Calculated properties

According to the study of a defect (r2SCAN, against HSE06's band edges), V_O in orthorhombic CaO4ScY (Pnma, orthorhombic) has a mid-gap formation energy of an O vacancy at the oxygen-poor limit of -1.86 eV.

At the the study of a defect (r2SCAN, against HSE06's band edges) level, V_O in orthorhombic La5O12Y3 (I2_12_12_1, orthorhombic) shows a mid-gap formation energy of an O vacancy at the oxygen-poor limit of -1.71 eV.